| Crystal | System | Theory | Remark | Result |
|---|---|---|---|---|
| HfSiO4 with an amorphous structure | reaction Si-O + H2O → Si-OH + H-O of one molecule with one Si-O bond, at one 1.59 Å bond picked for a low transition state, with the attacked Si bonded to 4 O, and the leaving O to 1 Si and 1 Hf at an angle of 117° to the bond | r²SCAN+rVV10 | not checked against measurements; a learned potential made the glass; other bonds change too; the search is unsure in glasses with a metal | pre-reactive complex energy relative to the separated reactants (free molecule and empty glass) -1.80 eV |
| amorphous SiO2 surface with an OH density of 4.1 nm⁻² | TiI4 adsorbed, 1.45 nm² cell, gas at 10 Pa | transition-state theory on HSE06-D3(BJ)//r²SCAN+rVV10 | not checked against measurements; one patch of a glass that a learned potential made; the slab has a lower form | log10 of the equilibrium site occupancy (fraction of sites) by the intact molecule at 250 °C, neglecting reactions -4.8 |